Formula, Space group, System, Functional, Lattice thermal conductivity κ_L in the c direction at 300 K from the phonon BTE with the r2SCAN functional [W/(m·K)]
K2 Ni1 P2, Cmcm, temperature: 300, r2SCAN, 2.26
Ge1 In2 N4 Zn1, Pmn2_1, "temperature: 300, grain: 20", r2SCAN+rVV10, 37.88
Ag2 Mg1 Si1 Te4, I-42m, temperature: 300, r2SCAN, 0.91
Mg1 S2 Zn1, P-4m2, temperature: 300, r2SCAN, 15.01
Ag3TaTe4, P-43m, temperature: 300, r2SCAN+rVV10, 2.22
Ra1 Te3, P-42_1m, temperature: 300, r2SCAN+rVV10, 0.89
La1 O19 Pa7, R3m, temperature: 300, r2SCAN, 3.24
Ge1 Pb1 Sn2 Te4, Cm, temperature: 300, r2SCAN+rVV10, 1.00
Ba2 Bi2 F34 Mg11 Tl2, P-1, temperature: 300, r2SCAN, 1.25
Cd3 Hg1 Se4, P-43m, temperature: 300, r2SCAN+rVV10, 1.18
Cu1 Ga1 Hg2 Mg1 Te5, C222_1, temperature: 300, r2SCAN+rVV10, 0.74
Cu2TiSe3, C222, temperature: 300, r2SCAN+rVV10, 0.77